At the RPBE//rev-vdW-DF2 level, the reaction Ta(CH3)3Cl2* → Ta(CH3)2Cl2* + CH3* on Al-terminated Al3Ta(110) (remark: this method puts whole depositions too far uphill; an adsorbed state has a lower form, perhaps behind a barrier) shows a ΔE_rxn (species adsorbed separately) of -1.17 eV.
At the transition-state theory on rev-vdW-DF2//r²SCAN+rVV10 level, the reaction RuO4 → RuO3* + O* on pristine Ru(0001) (cell footprint 1.01 nm², gas pressure set to 10 Pa) (remark: this method missed its lab check on sticking probabilities; a higher saddle may lie on the way; a lower, reacted state exists; its electronic state is in doubt; other bonds change too; the path was followed in a higher electronic state) shows a log10 of the backward rate constant (s⁻¹) at 250 °C of 9.7.
According to detailed balance with unit sticking on r²SCAN+rVV10//rev-vdW-DF2, CH3NH2 adsorbed on Si-terminated MnP-type RhSi(011) (axes b < a < c) (remark: the same calculation in rev-vdW-DF2 missed its lab check on binding energies) has a log10 of the desorption rate constant in s⁻¹ at 200 °C of 0.4, a log10 of the desorption rate constant in s⁻¹ at 300 °C of 3.2 and a log10 of the desorption rate constant in s⁻¹ at 400 °C of 5.1.
At the ωB97M-V//r²SCAN+rVV10 with a CCSD(T) cluster correction level, the etch step (*CH2)(*O)2SiF + HCl(g) → (*O)2SiClF + *CH3 (HCl breaking the Si-C back bond; CH2 in place of one of the site's O neighbours) on α-cristobalite SiO2(101) with 4.9 ≡Si-OH per nm² (one OH per surface Si bearing it) (in-plane supercell area: 1.63 nm2) (remark: not checked against measurements) shows an E_ads before reaction (negative = bound) of -0.43 eV and a ΔE from the separated reactants to the product of 0.24 eV.
At the a collision-limit estimate on r²SCAN-D4//PBE0-D3(BJ) level, the gas-phase reaction GeCl2(OMe2) → GeCl2 + Me2O (remark: not checked against measurements) shows a log10(k∞,max/s⁻¹) at 200 °C of 10.5, a log10(k∞,max/s⁻¹) at 300 °C of 11.7 and a log10(k∞,max/s⁻¹) at 400 °C of 12.5.
According to r²SCAN+rVV10, the reaction FC6H4NH2 → FC6H4NH2* (which only swaps a proton with the surface) on a-HfO2 (6.7 OH/nm²) (1.19 nm² periodic slab model) (remark: one patch of a glass that a learned potential made; the saddle may be that of another motion) has a Bader net atomic charge of the reacting Hf at the saddle point of 2.73 e, a Bader net atomic charge of the reacting O at the saddle point of -1.23 e, a Bader net atomic charge of the reacting N at the saddle point of -1.28 e and a Bader net atomic charge of the reacting H at the saddle point of 0.61 e.
At the r²SCAN+rVV10//rev-vdW-DF2 level, the surface reaction CH3CH(CH3)OH_ads → CH3C(CH3)OH_ads + H_ads on single-crystal Ni(111) (remark: not checked against measurements) shows a ΔE_rxn (species adsorbed separately) of 0.15 eV.
According to HSE06, Cl on O's site in monoclinic ZrO2 (space group P21/c) (charge 0, spin 1/2, on the O site with 3 Zr at a mean 2.09 Å, about C1 symmetry, nucleus: Zr with 6 O at 2.10 to 2.27 Å and 1 Cl at 2.44 Å, with the most spin) has an integrated spin magnetization in the atom's Voronoi volume of 0.392 electrons, a s-projected spin magnetization within the atom's PAW sphere of 0.029 electrons and an atomic d spin population ρ_d (PAW sphere) of 0.291 electrons.
At the ωB97M-V//ωB97X-D3(BJ) level, MoF5 + HCl → MoClF4 + HF (gas-phase protonolysis) (remark: this method missed its lab check on activation energies) shows an activation enthalpy ΔH‡ at 298 K for the doublet pathway from isolated reactants of 1.7 kJ/mol.
According to r²SCAN with half a core hole, an O atom (neighbours Ga at 1.80 Å (which has 4 O), Ga at 1.86 Å (4 O), In at 2.38 Å (6 O)) in amorphous InGaZnO4 generated with a cooling rate of 270 K/ps (quenched sample no. 1, free of defects, convolved with a 1 eV broadening function, energies calibrated on the observed peak of ZnO) (remark: such values missed their lab check; a learned potential made the glass) has an O K-edge absorption onset at a cross section of 0.25 Mb of 532.58 eV, an O K-edge absorption centroid position in the 528–548 eV window of 538.88 eV, a location of the 1st of 3 maxima in the O K-edge absorption cross-section of 534.9 eV, an energy position of oxygen K-edge XANES peak 2 of 3 of 539.0 eV and an oxygen K-edge NEXAFS peak position (3rd peak out of 3) of 542.1 eV.
According to LAK + Boltzmann transport with a constant mean free path, AuGa (space group Pnma) (r²SCAN meta-GGA geometry, axes labelled c, a, b from longest to shortest) (remark: the same calculation in r2SCAN missed its lab check; so anisotropic that a polycrystal's value can lie far from the mean) has an apparent carrier conc. n_Hall at 295 K (from magnitude of avg. R_H) of 31.4 ×10²² cm⁻³ and a Hall mobility per nm of mean free path at 295 K of 0.150 cm²/(V s).
At the HSE06 on r²SCAN geometries level, an In atom (bonded to 6 O at 2.10 to 2.24 Å) in amorphous indium gallium oxide with an atomic In:Ga ratio of 3:1 (quenched structure 3, no defects) (remark: such values missed their lab check, which had only other elements; a learned potential made the glass; the sign means little, as η is near 1) shows a ¹¹⁵In nuclear quadrupole coupling constant (C_Q) of 128 MHz.